Computed values

crystal	symmetry	system	functional	remark	result
Pt(CH₅N)₂(C₅H₆ON₃)₂·4H₂O	P-1, no. 2	Ir on the Pt site	r2SCAN+rVV10, against HSE06's band edges	-	energy separation between the deepest defect level and the nearest band edge 1.27 eV; donor ionization energy 3.36 eV; defect acceptor level above the valence band edge 2.34 eV
FeLiCl₄	P2₁/c, no. 14	-	r2SCAN+U+rVV10	-	maximum local magnetic moment 3.89 μ_B; magnetisation μ0M 0.00 T; energetic preference for ferromagnetism over the lowest-lying alternative ordering -4 meV per magnetic atom
Mn₁₁Si₈	Pnma, no. 62	-	r²SCAN	-	bulk modulus 140 GPa
Pd₃Ta₂S₈	Pbam, no. 55	-	r2SCAN+rVV10	-	V/N 19.9 Å^3/atom
Ta2Nb3B6	Cmmm	(101) surface	r²SCAN	-	electron work function 4.21 eV
SnTi₃O₈	P2/m, no. 10	ion: Cu, by: interstitial, directions: 1	r2SCAN (on a learned potential's structures, which DFT didn't relax again where its forces were small, with any size correction from that potential's own relaxations)	-	lowest energy barrier for long-range migration of interstitial Cu 0.227 eV
Zn₂PN₃	Cmc2₁, no. 36	-	r2SCAN+rVV10	-	shear modulus G 104 GPa; elastic modulus (E) 266 GPa
orthorhombic nickel orthoarsenate	-	-	r2SCAN+U, with faces that a learned potential relaxed and DFT didn't	-	E_f (5 nm NP, from slabs relaxed by MLIP, not DFT) -1.307 eV atom⁻¹
CuMn₆GeN₂	P4/mmm, no. 123	-	r²SCAN	-	V/N 12.5 Å^3/atom
NbO(AsO4)	P4/n	-	r2SCAN+rVV10	-	volumetric mass density 4.79 g/cm³; energy relative to the most stable decomposition products -53 meV/atom; cohesive energy (E_coh) 5.60 eV atom⁻¹
magnesium orthotellurate (Mg₃TeO₆)	R-3, no. 148	(14-50) surface	r²SCAN	-	surface energy σ 1.49 J/m2
bcc elemental iron(100) slab	-	-	RPBE	on (100)	activation barrier Ea for dissociating gaseous N₂ on the surface, calculated with the RPBE functional 0.96 eV; dissociation barrier of adsorbed N₂ (RPBE) 1.14 eV; transition-state energy ETS for dissociative adsorption of N₂ with the RPBE functional 0.963 eV; DFT-RPBE energy of side-by-side N₂ dissociation products -1.62 eV